Simulation summary

* GaAlSe3 (C2/m): HSE06+D3(BJ) m_e* 0.20 m₀
* ordered K0.5Rb1.5Al2As2O (P1): mBEEF m_e* 0.35 m₀